DFT results

Compound; Symmetry; Case; Method; Result
BaSr4N2Te2; C2/m; -; r2SCAN+D3(BJ); min. optical phonon freq. at Γ (imag. as negative) 53.88 cm^-1
monoclinic barium bismuthate; C2/m; +2% biaxial strain parallel to (001), zero out-of-plane strain; r2SCAN; min. optical phonon freq. at Γ (imag. as negative) 37.82 cm^-1
Ni2SiO4; Fd-3m; +0.8% biaxial strain in the (110) plane; SevenNet-0 (machine-learned potential); min. optical phonon freq. at Γ (imag. as negative) 116.5 cm^-1
CaK₂Cl₄; C2/m; +2% biaxial strain parallel to (010), zero out-of-plane strain; r2SCAN; "min. optical phonon freq. at Γ (imag. as negative) 71.02 cm^-1; mean electronic dielectric constant ε_∞ 2.417; polarization-averaged long-wavelength refractive index 1.555"
AlIrTaLi; F4̄3m; -; PBEsol; "min. optical phonon freq. at Γ (imag. as negative) 172.5 cm^-1; mean electronic dielectric constant ε_∞ 20.84; κ_l,avg (300 K) 36.53 W m⁻¹ K⁻¹; lattice thermal conductivity (κ_xx + κ_yy + κ_zz)/3 at 300 K with one isotope per element 36.81 W m⁻¹ K⁻¹; polarization-averaged long-wavelength refractive index 4.566; linear birefringence (e-ray index minus o-ray index) 0.000"
TaNaN₂; I4̄2d; -; PET-MAD-S 1.6+D3(BJ) (machine-learned potential); "min. optical phonon freq. at Γ (imag. as negative) 141.1 cm^-1; κ_l,avg (300 K) 7.251 W m⁻¹ K⁻¹; in-plane (⊥ c) lattice thermal conductivity at 300 K 6.589 W m⁻¹ K⁻¹; c-axis lattice thermal conductivity at 300 K 8.576 W m⁻¹ K⁻¹; lattice thermal conductivity (κ_xx + κ_yy + κ_zz)/3 at 300 K with one isotope per element 7.257 W m⁻¹ K⁻¹"
LaSrO₄; Cm; -; HSE06; min. optical phonon freq. at Γ (imag. as negative) -237.8 cm^-1
ScGeSe3; Cmc21; +1% biaxial strain in the (010) plane, other dimensions held; r2SCAN+rVV10; min. optical phonon freq. at Γ (imag. as negative) 17.39 cm^-1
Sn₆AuNi₅; R3̄; 8 GPa; r2SCAN; min. optical phonon freq. at Γ (imag. as negative) 72.11 cm^-1
SnPbK₂Sb₂; P3m1; with the lattice vectors of K₂PbSnAs₂; PET-OMat-S (machine-learned potential); min. optical phonon freq. at Γ (imag. as negative) 34.90 cm^-1
ZrGeO₄ (zirconium germanate); I4₁/a; ε_biax = +1.6% in the (100) plane; rigid-ion Morse (force field); min. optical phonon freq. at Γ (imag. as negative) 153.7 cm^-1
Ba₂SiF₈; C2/m; -; SevenNet-0 (machine-learned potential); min. optical phonon freq. at Γ (imag. as negative) 56.61 cm^-1